Crystal	System	Method	Maximum kinetic energy of any atom other than the PKA at a recoil energy of 11.9 eV [eV]	Maximum kinetic energy of any atom other than the PKA at a recoil energy of 14.3 eV [eV]	Maximum kinetic energy of any atom other than the PKA at a recoil energy of 17.2 eV [eV]	Maximum kinetic energy of any atom other than the PKA at a recoil energy of 20.6 eV [eV]	Maximum kinetic energy of any atom other than the PKA at a recoil energy of 24.8 eV [eV]	Maximum kinetic energy of any atom other than the PKA at a recoil energy of 27.1 eV [eV]
Si2N2O	recoiling N atom, sinoite structure, axes c < b < a, bonded to 3 Si, 200-atom cell at 0 K, kicked along [0.71 -0.33 1], 32° from pointing at a bonded neighbour, on a line that passes 0.9 Å from the Si atom 1.4 Å ahead	r2SCAN molecular dynamics	2.5	2.9	3.5	4.1	4.7	5.1